Calculated properties

[harmonic transition-state theory on RPBE//rev-vdW-DF2] the reaction Rh(C2H4)2(Cp)* → Rh(C2H4)2* + (Cp)* on Rh(111) precovered with 5.1 H per nm², 1.57 nm² cell (remark: the path may rise further; only an estimate, as no saddle converged; may be too fast, as any rise to the separated fragments isn't counted; the reactant is unbound in this method, so this means little): log10 of the forward rate constant in s⁻¹ (200 °C) = 2.9, log10 of the forward rate constant in s⁻¹ (300 °C) = 4.6, log10 of the forward rate constant in s⁻¹ (400 °C) = 5.8
[harmonic transition-state theory on optB88-vdW//rev-vdW-DF2] decomposition of surface-bound IrF6 to surface-bound IrF5 and fluorine adatom on Ir(100) (remark: the same calculation in rev-vdW-DF2 missed its lab check on barriers): log10 of the forward rate constant in s⁻¹ (200 °C) = 12.2, log10 of the forward rate constant in s⁻¹ (300 °C) = 12.3, log10 of the forward rate constant in s⁻¹ (400 °C) = 12.4, log10 of the backward rate constant in s⁻¹ (300 °C, per site at unit coverages) = 0.4, log10 of the reaction probability per collision from the gas (300 °C) = 0.0
[harmonic transition-state theory on rev-vdW-DF2] MoF6* → MoF5* + F* on Mo(321) precovered with 5.4 Al/nm², 1.11 nm² cell (remark: this method missed its lab check on clean surfaces' barriers; may be too fast, as any rise to the separated fragments isn't counted): log10 of the forward rate constant in s⁻¹ (200 °C) = 12.7, log10 of the forward rate constant in s⁻¹ (300 °C) = 12.7, log10 of the forward rate constant in s⁻¹ (400 °C) = 12.7, log10 of the reaction probability per collision from the gas (300 °C) = 0.0
[harmonic transition-state theory on rev-vdW-DF2] reaction Ru(CH2CHCHCH2)(PhEt)* → Ru(cyclo[C(CH2CH2)CHCHCHCHCH])(CH2CHCHCH2)* + H* on Ru(10-15) precovered with 5.9 NH per nm², 1.69 nm² cell, PhEt: ethylbenzene (remark: this method missed its lab check on clean surfaces' barriers; the layer rearranges into a higher form than its reference, and a lower one may exist; the barrier may be far too high, as the path may not begin at the reactant's lowest pose; the search may have missed a lower arrangement of the layer; may be too fast, as any rise to the separated fragments isn't counted): log10 of the forward rate constant in s⁻¹ (200 °C) = 3.3, log10 of the forward rate constant in s⁻¹ (300 °C) = 4.8, log10 of the forward rate constant in s⁻¹ (400 °C) = 5.9
[harmonic transition-state theory on rev-vdW-DF2] CH2C(C)CH* fragmentation step giving CH2CC* + CH* on a RuAl(110) slab with an Al/Ru mixed termination (remark: this method missed its lab check on barriers): log10 of the forward rate constant in s⁻¹ (200 °C) = 9.0, log10 of the forward rate constant in s⁻¹ (300 °C) = 9.8, log10 of the forward rate constant in s⁻¹ (400 °C) = 10.3, log10 of the backward rate constant in s⁻¹ (300 °C, per site at unit coverages) = 3.8